DFT results

monoclinic SnCdPbSe<sub>3</sub> (space group Cm)
functional: PBEsol
remark: doubtful: the gap is so narrow that the bands may be crossed or inverted
computed energy band gap: 0.02 eV

tetragonal AlNiRuTa(110) surface (space group P4mm), thickness t = 4.3 Å
functional: PBE
surface energy: 1.82 J/m^2

monoclinic ordered PdTe<sub>0.5</sub>Se<sub>1.5</sub> (space group P2<sub>1</sub>)
functional: PBE
electronic density of states near the Fermi level (within about 0.4 eV): 0.568 states/eV per atom

ScInO3 (space group R-3)
functional: HSEsol
computed energy band gap: 4.73 eV

hexagonal cesium magnesium trichloride
functional: PBE
average electronic part of the relative permittivity: 2.628

orthorhombic VMoW<sub>2</sub>S<sub>8</sub> (space group Pmm2), neutral antisite sulfur on the tungsten sublattice (site 1 of 2), simulation box of 24 atoms
functional: PBE+D3(BJ)
mean outward relaxation of the nearest neighbours around the defect: 0.026 angstrom
maximum host-atom displacement: 0.056 angstrom

Mg2ZnCd3SSe5 (space group P3m1)
functional: PBEsol
remark: doubtful: it includes the strain energy of another functional's geometry
enthalpy of formation: -0.77 eV/atom

NbWS4 (space group C2/m), sheet, 2 layers
functional: PBE+D3(BJ)
electronic density of states near the Fermi level (within about 0.2 eV): 0.457 states/eV per atom

InGaAlAs3 (space group Imm2), (100) surface, 8.2 Å film
functional: HSE06@PBE
computed energy band gap: 1.60 eV

rock-salt yttrium mononitride(110) surface (space group Fm-3m), thickness t = 6.9 Å
functional: r2SCAN
surface energy: 2.23 J/m^2

HfSn3O8 (space group Cmmm), (010) surface, 10.3 Å film
functional: PBE
surface energy: 1.13 J/m^2

Al2AsP (space group P4/mmm)
functional: PBE
remark: doubtful
electronic density of states near the Fermi level (within about 0.4 eV): 0.351 states/eV per atom